Computed values

Task: estimate the r2SCAN+SOC result for the (10-10) surface of ThNF (R-3m) (4.6 Å film).
Answer: ionization potential 3.7 eV

Q: What does LDA give for a (10-10)-oriented film of magnesium cadmium sulfide MgCd2S3 (about 10 Å thick ({211} on the underlying cubic axes), with Mn for the outermost Cd)?
A: The ionization potential is 5.2 eV.

Q: What does PBEsol give for the (010) surface of Ga3Al2P2Sb3 (Cm) (8.3 Å film)?
A: The ionization potential is 4.9 eV.

Task: estimate the MS0 result for the (100) facet of tetragonal Ag2KPSe4 (I-42m) (6.8 Å film).
Answer: ionization potential 4.8 eV